Within MACE-MPA-0 (machine-learned potential), HfCuIn (P63/mmc) (remark: without LO-TO splitting) is found to have a highest-frequency Γ mode without LO–TO splitting of 200 cm^-1.